DFT results

According to r2SCAN+rVV10, TlZnGaCl4 (P21/m) has a cell volume per atom of 26.6 Å3/atom.

At the r2SCAN meta-GGA level, LaPd2Al2 (I4/mmm) shows a cell volume per atom of 20.0 Å3/atom.

According to r2SCAN+U, Tutton's salt Rb2Fe(SO4)2·6H2O has a cell volume per atom of 11.1 Å3/atom.

At the r2SCAN+rVV10 level, Rb2NpPu2S6 (C2/m) shows a cell volume per atom of 30.4 Å3/atom.